Calculated properties

Formula & Space group & System & Method & Remark & Result \\
\hline
ZrCo4Sn & F-43m, No. 216 & - & r2SCAN & without LO-TO splitting & maximum zone-center phonon frequency (no LO-TO splitting) 302 1/cm \\
Cs2TeCl4I2 & I4/mmm, No. 139 & at p = 1.5 GPa & LDA & - & mean atomic volume 31.2 Å^3/atom \\
ScBi3Se4Te2 & Cm & - & MACE-MPA-0+D3(BJ) (machine-learned potential) & without LO-TO splitting & maximum zone-center phonon frequency (no LO-TO splitting) 214 1/cm \\
MnPd2Pb & Fm-3m, No. 225 & -1.2% biaxial strain parallel to (001) & PET-OMat-S (machine-learned potential) & - & lowest Γ-point phonon frequency excluding acoustic modes (imaginary reported as negative) 84.33 1/cm \\
AuCuSi & F-43m, No. 216 & - & PBEsol & - & Debye characteristic temperature from elastic data 236.0 K \\
Sn2Ge2STe2Se & Pm, No. 6 & - & r2SCAN+rVV10 & - & D_calc 5.646 g/cm³; nearest-neighbor distance averaged over all atoms 2.652 Å; lattice constant a 4.714 Å; unit-cell parameter b 4.062 Å; lattice parameter c 11.50 Å; conventional-cell β 90.76 ° \\
Au3Sn & P63/mmc & - & PBEsol & - & mean atomic volume 18.7 Å^3/atom \\
Li2HfP2 & P-3m1, No. 164 & - & r2SCAN & - & mean atomic volume 16.8 Å^3/atom \\